According to r2SCAN+U, AgAuV2O6 in Cmcm has an atomic volume of 16 Å3/atom. According to r2SCAN, the neutral point defect V_Fe in CrFePt2 in I4/mmm (Fe-rich) has a defect formation energy of 1.4 eV. At the r2SCAN+U+rVV10 level, Cu2Ti5O12 in P21/c shows a formation energy of -2.7 eV atom⁻¹. At the RPBE level, the Co3Si (001) surface in Pmmm (slab: large) shows a ΔE_N (RPBE) of -0.56 eV, a ΔE_O (RPBE) of 0.05 eV and a difference in energy of adsorption (N minus O) at the GGA-RPBE level of -0.61 eV. According to r2SCAN, La3SmNi4 in Pm has an atomic volume of 22 Å3/atom. At the r2SCAN+rVV10 level, Ta2Ga5Al in P21 shows a formation energy of -0.3 eV atom⁻¹. According to r2SCAN, W3Mo4C5 in P-6m2 has a density ρ of 12.04 g/cm³, an E_compound − E_competing phases of 108 meV atom⁻¹, an E_coh per atom of 7.09 eV atom⁻¹ and a DOS at the Fermi level of 0.35 per eV per atom. At the r2SCAN level, the CoGaAl2O6 (010) surface in Cm (no spin) shows a surface formation energy of 2.3 J/m2. At the r2SCAN, from the Fermi surface level, FeAl in Imma shows a mean plasma frequency of 2.63 eV. At the r2SCAN+rVV10 level, TlHgInTe4 in I-4 shows a density ρ of 6.90 g/cm³, an E_compound − E_competing phases of 61 meV atom⁻¹ and an E_coh per atom of 2.51 eV atom⁻¹. At the r2SCAN level, the (001) surface of Cs6Cu12ScTi2Mo2ReTe8Se12S4 in C2 (remark: may be polar) shows a surface formation energy of 0.3 J/m2. At the r2SCAN level, Na2Ga2O(BO3)2 in P-31c shows a formation energy of -2.3 eV atom⁻¹. At the r2SCAN level, Sc6Al4B9 in P-3m1 shows an atomic volume of 12 Å3/atom. At the G₀W₀@r2SCAN (with r2SCAN's spin-orbit coupling added) level, NaLiMgSn2Se4 in R3m shows a calculated minimum direct band gap (G0W0+SOC) of 1.53 eV and a calculated energy of the minimum direct gap above E_g in G₀W₀ with SO coupling of 0.05 eV. According to PBEsol, the (02-21) surface plane of sodium niobate (NaNbO3) in R3c has a surface formation energy of 1.0 J/m2. According to r2SCAN+U, TlNi2GeVO7 in R-3 has a density ρ of 5.91 g/cm³ and an E_compound − E_competing phases of 29 meV atom⁻¹. At the r2SCAN level, the (10-10) surface plane of strontium oxide (SrO) in P63/mmc (remark: on (10−10), C next to Sr, H to O and Sr) shows a r2SCAN activation energy for CH4 dissociation from the gas phase of 0.29 eV and an E_TS(CH4 dissociation, r²SCAN) of 0.29 eV. At the r2SCAN level, the neutral point defect V_Sc in Sc4TeS5 in C2/m (Sc-rich) shows a defect formation energy of 6.0 eV. At the r2SCAN level, LaTiSbO6 in P2/m shows a formation energy of -2.8 eV atom⁻¹. At the r2SCAN level, Ru7IrO16 in Immm shows a density ρ of 7.62 g/cm³, an E_compound − E_competing phases of 0 meV atom⁻¹, an E_coh per atom of 5.19 eV atom⁻¹ and a DOS at the Fermi level of 0.35 per eV per atom. At the r2SCAN level, Li17EuTa18O35N in Cm (remark: the magnetic order is undecided) shows a net spin moment of 0.1 Bohr magnetons per atom. At the r2SCAN level, the neutral point defect V_Si in tetragonal pentatantalum trisilicide (Si-rich) shows a defect formation energy of 2.3 eV. According to HSE06, LiInF4 in Pbcn has a calculated band gap E_g of 6.6 eV. At the r2SCAN+rVV10 level, Be2TeS in Pna21 shows an atomic volume of 18 Å3/atom. At the band alignment in G0W0 (on r2SCAN's bands) level, the RaHfN2 (010) surface in Cmce (remark: the crystal distorts in a learned potential) shows a G0W0 ionization potential of 2.49 eV and an electron affinity χ of the lowest-energy surface from G_0W_0 of 0.60 eV. According to r2SCAN, HfPtGe in P63mc has a calculated band gap E_g of 0.6 eV. At the r2SCAN level, the (001) surface of Mn4GeP in Pnma shows a work function of 4.2 eV. According to r2SCAN, VMo2S4 in C2/m has a particle elongation (Gibbs–Wulff construction) of 1.06, an equilibrium crystal shape (ECS) flatness of 1.7, an area fraction of the dominant facet family in the Wulff shape of 43 %, an average surface energy of the equilibrium crystal shape of 0.72 J/m2, a nanoparticle formation energy (size 5 nm) of -0.878 eV atom⁻¹ and a sphericity of the equilibrium crystal shape of 0.84. According to the RPA on the rivals' mixture (on r2SCAN's orbitals), Hf5Si3 in P63/mcm has an energy above the mixture of competing phases (RPA) of 34 meV atom⁻¹. At the r2SCAN level, Lu2TiTa2Si4 in P41212 shows a modulus of rigidity of 104 GPa and a Young's modulus E of 253 GPa. According to r2SCAN, AgAlSnSe4 in I-4 has a density ρ of 4.95 g/cm³, an E_compound − E_competing phases of 7 meV atom⁻¹ and an E_coh per atom of 3.43 eV atom⁻¹. According to r2SCAN+U, Mg15TiV4O20 in P21/m has a formation energy of -2.8 eV atom⁻¹.